First-principles data

crystal  case  theory  remark  result
chlorinated (-111) surface of monoclinic HfO2, with 2.3 terminal and 6.9 bridging Cl per nm²  etch step *HfCl2 + HCl(g) → *HfCl2-Cl + H (on 1 O) (HCl splitting its H-Cl bond), at a site where one Hf atom starts bonded to O at 1.98, O at 2.03, O at 2.06, O at 2.17, O at 2.31, Cl at 2.42, Cl at 2.73 Å, 1.31 nm² cell  ωB97M-V//r2SCAN+rVV10  not checked against measurements; an adsorbed atom ends beneath the surface; includes the strain of a crowded layer; other bonds change too  ΔE of the same dissociation (separated reactants → most stable product found, not necessarily bonded as written) 0.71 eV
amorphous InGaZnO4 surface bearing 6.9 OH per square nanometre  etch step HF(g) → F (on 1 Ga) + H (on 1 O) (HF splitting its H-F bond, starting over Ga and O), lateral cell area of 1.16 nm²  rev-vdW-DF2//r2SCAN+rVV10  not checked against measurements; one patch of a glass that a learned potential made; other bonds change too; the surface is metastable, as it has a lower form  ΔE of the same dissociation (separated reactants → most stable product found, not necessarily bonded as written) -1.50 eV
fluorinated α-Al2O3(0001), with 5.1 terminal F and 5.1 bridging F per nm²  etch step *AlF2 + HF(g) → *AlF2-F + H (on 1 O) (HF splitting its H-F bond), periodic slab with a lateral area of 1.37 nm²  r2SCAN+rVV10  not checked against measurements; other bonds change too  energy of the same dissociation (from the separated reactants to its lowest product found, which may be bonded otherwise than in the equation) -0.79 eV
hydroxylated anatase-phase TiO2(001) at a terminal OH density of 4.7 nm⁻²  etch step HBr(g) → Br (on 1 Ti) + H (on 1 O) (HBr splitting its H-Br bond, starting over Ti and O), lateral cell area of 1.28 nm²  HSE06-D3(BJ)//r2SCAN+rVV10  not checked against measurements; other bonds change too  ΔE of the same dissociation (separated reactants → most stable product found, not necessarily bonded as written) -0.63 eV
GaAs(110), with one OH on each top Ga and one H on each top As  etch step *AsH + HF(g) → F (on 1 Ga) + *AsH-H (HF splitting its H-F bond), lateral cell area of 1.35 nm²  rev-vdW-DF2//r2SCAN+rVV10  not checked against measurements; an adsorbed atom ends beneath the surface; other bonds change too; the surface is metastable, as it has a lower form  ΔE of the same dissociation (separated reactants → most stable product found, not necessarily bonded as written) -0.12 eV
fluorinated monoclinic ZrO2(-111), with 18.0 F per nm²  etch step *ZrF5 + HF(g) → *ZrF5-F + H (on 1 O) (HF splitting its H-F bond), periodic slab with a lateral area of 1.33 nm²  r2SCAN+rVV10  not checked against measurements; other bonds change too; the surface is metastable, as it has a lower form  energy of the same dissociation (from the separated reactants to its lowest product found, which may be bonded otherwise than in the equation) 0.12 eV